Calculated properties

## CdPbSeTe (R3m), under 6 GPa
PET-OMat-S (machine-learned potential) results
remark: without LO-TO splitting
highest phonon wavenumber at q = 0 (without LO–TO splitting): 157 cm⁻¹

## InSr3 (Fm-3m)
PET-OMAD-S (machine-learned potential) results
remark: without LO-TO splitting
highest phonon wavenumber at q = 0 (without LO–TO splitting): 117 cm⁻¹